Calculated properties

Compound & Symmetry & System & Functional & Remark & Energy gain upon self-trapping [eV] \\
\hline
half-Heusler TiPtGe & F-43m & self-trapped electron & r²SCAN & no self-trapped carrier was found & 0.00 \\
ordered ZnSn₀.₅Si₀.₅P₂ & I4̄, #82 & electron self-trapping & r²SCAN & no self-trapped carrier was found & 0.00 \\
ordered AlSb₀.₇₅As₀.₂₅ & P4̄3m, #215 & electron self-trapping & r2SCAN+rVV10 & no self-trapped carrier was found & 0.00 \\
hafnium rhodium iridium arsenide (Hf₂RhIrAs₂) & Pm, #6 & electron self-trapping & r²SCAN & no self-trapped carrier was found & 0.00 \\